loss of one F atom from adsorbed MoF₆ to the Mo(110) surface, leaving MoF₅* and F*, at an oxygen precoverage of 10.7 atoms per nm², 1.12 nm² cell by rev-vdW-DF2 (remark: the layer has a lower arrangement that the search missed; the layer rearranges into a higher form than its reference, and a lower one may exist) -> transition-state Mo–F bond length for the bond being broken 2.82 angstrom, ν‡ (magnitude of the imaginary frequency, fixed slab) 49 cm-1, total net Bader charge of the adsorbed species in the TS geometry -1.16 e, zero-point energy contribution to the forward activation barrier -0.01 eV